According to LAK on r2SCAN geometries, an O atom (bonded to 1 Ga and 3 Zn; 3.97 Å from the defect) at interstitial H (charge +1; as a hydroxyl; nearest metals Zn at 2.4 Å, Zn at 2.5 Å, Zn at 2.5 Å, In at 2.7 Å and Ga at 2.9 Å) in InGaZnO<sub>4</sub> (amorphous) (remark: such values missed their lab check; a learned potential made the glass) has a quadrupole coupling C_Q of ¹⁷O of -2.32 MHz.